DFT results

Within rev-vdW-DF2//r2SCAN+rVV10, initially bare rutile SnO2(110), after replacing 2.3 O per nm² by S (lateral cell area of 1.29 nm²) (remark: sensitive to the slab's thickness) is found to have a shift of the vacuum level from the unmodified surface (against the potential deep in the slab) of 0.01 eV.
Within rev-vdW-DF2, an ordered monolayer of the phosphonic acid C18H39O3P (R-PO(OH)2 → RPO3* + H2, R = octadecyl) on (111) face of bare rhodium (remark: not checked against measurements; a small difference, which magnifies errors) is found to have a reaction energy per added molecule (on going from 3.22 to 4.02 per nm², negative if favourable) of -2.6 eV and a reaction energy per added molecule (on going from 4.02 to 4.60 per nm², negative if favourable) of -1.8 eV.